Computed values

We ran DFT (r2SCAN) on AgGeSb [P2$_1$3, cubic] and found that its average volume per atom is 23.0 Å³/atom.
When As$_2$Ga$_4$NSb [I$\bar{4}$2m, tetragonal] (at 0.5 GPa) is calculated with DFT (r2SCAN) (remark: without LO-TO splitting), the highest optical phonon frequency at Γ is 529 1/cm.
When Be$_2$Cd$_2$S$_3$Se [Amm2, orthorhombic] (at 5 GPa) is calculated with revTPSS, the calculated lowest direct band-gap energy E$_{dir}$ is 1.716 eV.
We ran PET-OMAD-S (machine-learned potential) on CoGaGe [F$\bar{4}$3m, cubic] and found that its polycrystalline longitudinal sound velocity is 5.061 km/s, its aggregate shear-wave velocity V$_S$ is 2.506 km/s and its Θ$_D$ (elastic) is 344.0 K.
In experiments on AlP (F-43m), the band gap is 2.45 eV (300 K). When zinc-blende aluminium phosphide [F$\bar{4}$3m, cubic] is calculated with hybrid DFT (HSE06), the calculated E$_g$ is 2.31 eV.
When strontium peroxide (SrO$_2$) [Cmcm, orthorhombic] (under uniaxial strain of -2% in the [100] direction) is calculated with B3LYP, the calculated E$_g$ is 4.72 eV.
We ran DFT (PBEsol) on Al$_2$NbRu [P4/mmm, tetragonal] and found that its ρ$_{0λ}$ averaged over transport directions is 9.187 10⁻¹⁶ Ω m², its product of resistivity and electron mean free path in the ab plane is 8.873 10⁻¹⁶ Ω m², its ρ$_0$ × λ (∥ c) is 9.887 10⁻¹⁶ Ω m², its ν$_H$ is 0.266, its polycrystalline longitudinal sound velocity is 6.667 km/s and its aggregate shear-wave velocity V$_S$ is 3.766 km/s.
We ran DFT (PBEsol) on LaInTe2 [R3m] (+2% uniaxial strain along [11-20], other dimensions held) and found that its lowest q = 0 optical phonon frequency ν$_{opt}$ (minus sign if imaginary) is 48.63 1/cm.